Simulation summary

Ba2PtIn6 (space group P-3m1) by r2SCAN → mean Ba Bader volume 28.2 Å^3, mean Pt Bader volume 28.1 Å^3, mean In Bader volume 28.6 Å^3